formula & system & theory & remark & result \\
\hline
α-cristobalite SiO$_{2}$(101) with 4.9 Q3 silanols (single Si-OH) per nm² & reaction O-SiMe3* + BCl3 → O-BCl2* + SiMe3Cl (inhibitor's displacement; following O-H* + SiMe3(NMe2) → O-SiMe3* + HNMe2; the grafted Si is bonded to one O of the surface), surface cell area 1.63 nm² & ωB97M-V//r²SCAN+rVV10 with a CCSD(T) cluster correction & not checked against measurements & E$_{a}$ from the adsorbed state 1.78 eV; transition-state energy relative to the separated reactants 1.14 eV; energy barrier of the reverse surface reaction, from adsorbed products 1.98 eV; overall kinetic barrier for reaction and desorption (largest cumulative climb between any state and a later one) 1.78 eV \\
dimer-reconstructed Si(100)-(2×1) surface with each dimer atom capped by one Cl & etch step Cl(g) → Cl (on its neighbour Si), with the surface's Ge-Si (the named bond) parted (the first reaction of Cl• near the Ge-Si dimer bond of (*Si)2(*SiCl)GeCl; Ge in place of the reacting Si atom), surface unit cell of 1.18 nm² & RPBE//r²SCAN+rVV10 & r2SCAN+rVV10 missed its lab check on barriers; another bond may react more easily; its electronic state is in doubt; semilocal DFT tends to lower or remove radicals' barriers; the etchant has already bound at the start; the path was followed in a higher electronic state; the saddle may be that of another motion & activation barrier from an intermediate 0.23 eV \\